1. rhombohedral InF3(01-12)/monoclinic Mg3P2O8(011) heterojunction: r2SCAN+rVV10 with HSE06 band edges valence-band offset (InF3 minus Mg3P2O8) -2.78 eV, conduction-band offset (InF3 minus Mg3P2O8) -3.59 eV